Q: What does r2SCAN+rVV10 give for Gd-155 Moessbauer spectrometry of CuGdSrTe2Se (space group Cmcm)?
A: The gadolinium isomer shift δIS (rel. to source in SmPd3 matrix) is 0.56 mm/s, the Gd Mössbauer quadrupole coupling constant e²qQ is -1.14 mm/s, the electric field gradient (EFG) Vzz at gadolinium nuclei is -2.60 ×10²¹ V/m² and the asymmetry parameter of the electric field gradient at Gd is 0.38.

Q: What does r²SCAN give for Gd-155 Moessbauer spectrometry of GdRa2SbO6 (space group Fm-3m)?
A: The gadolinium isomer shift δIS (rel. to source in SmPd3 matrix) is 0.50 mm/s and the Gd Mössbauer quadrupole coupling constant e²qQ is 0.00 mm/s.